DFT results

| Formula | Space group | Case | Theory | Result |
|---|---|---|---|---|
| TbV$_{4}$Fe$_{8}$ | #139 | (100) facet, outermost layer half a layer of V, subsurface Fe | r²SCAN | workfunction 4.40 eV |
| BaPt2S3 | P41212 | interstitial H | r2SCAN with HSE06 band edges | N$_{unpaired}$ (q = +1) 0.00; N$_{unpaired}$ (q = 0) 1; N$_{unpaired}$ (q = -1) 0.00 |